First-principles data

TiPtAuCu in I-4m2, (100) surface, thickness t = 7.8 Å / PET-MAD-S 1.6 (machine-learned potential) / surface energy σ: 1.87 J m-2
NaTaBr6 in C2/m, sheet, 1 layer / HSE06+D3 / calculated band-gap energy: 3.04 eV
Ba2Hg in I4/mmm / LDA / density of states N(E) averaged over approximately EF ± 0.4 eV: 0.976 states/eV per atom
Sr2LaRh in Cm, La_i^{0} defect, supercell size: 36 atoms / r2SCAN+SOC / density of states N(E) averaged over approximately EF ± 0.4 eV: 0.837 states/eV per atom
Ti3Mo4RuN8 in Cm, neutral N vacancy (site 6 of 8), 32-atom cell, from the pure elements / r2SCAN+D3(BJ)+SOC (remark: doubtful: it includes the strain energy of another functional's geometry) / ΔEf: 1.21 eV
Cs2SrZn2S4 in C2/m / r2SCAN / E_f: -1.49 eV/atom
WAlSe4 in C2/m / PBEsol / volume per atom: 20.7 Å³ per atom
NbMoCo4 in P-6m2, Zn_Co defect (site 2 of 3), 1/24 substitution / PBEsol (remark: doubtful: the cells may be in different spin or electronic states, so their differences needn't come from the stated change) / density of states N(E) averaged over approximately EF ± 0.4 eV: 1.509 states/eV per atom
RaO in P63/mmc, (11-20) surface, 3.9 Å film / PBEsol / calculated band-gap energy: 1.16 eV
BaGa4O7 in C2/c / LDA / calculated widest band gap in the vicinity of the Fermi level: 2.392 eV / calculated E_LUMO − E_HOMO: 2.392 eV
CaCuBi in P-62m, (10-10) surface, 18.6 Å film / vdW-DF3-opt1 (remark: doubtful: it includes the strain energy of another functional's geometry) / surface energy σ: 0.80 J m-2
Ba3SrSn2O8 in Cm / PBEsol / ρ_calc: 6.458 g/cm^3 / average nearest-neighbor distance: 2.203 angstrom / unit-cell parameter a: 13.01 angstrom / unit-cell parameter b: 5.842 angstrom / lattice constant c: 5.854 angstrom / cell angle beta (conventional cell): 90.13 deg